{"compound": "Al₃As₂Ga₃N₄", "space_group": "P3m1, No. 156", "method": "r²SCAN", "remark": "doubtful: it includes the strain energy of another functional's geometry", "formation enthalpy [eV atom⁻¹]": -0.57}
{"compound": "O₃RuTi", "space_group": "Cc, No. 9", "method": "revTPSS", "remark": "doubtful: it includes the strain energy of another functional's geometry", "formation enthalpy [eV atom⁻¹]": -1.98}
{"compound": "AuSeTl", "space_group": "P4/mmm, No. 123", "system": "at 15 GPa", "method": "r²SCAN", "electronic DOS in a window of about ±0.2 eV centered on the Fermi energy [states/eV per atom]": 0.357}
{"compound": "NbNiSi", "space_group": "F4̄3m, No. 216", "method": "LDA", "C44 [GPa]": 85.68, "Hill-averaged Poisson ratio": 0.324, "longitudinal wave velocity of the polycrystalline aggregate [km s⁻¹]": 6.822, "shear sound speed (polycrystalline) [km s⁻¹]": 3.479, "elastic-constant Debye temperature T_D [K]": 475.9}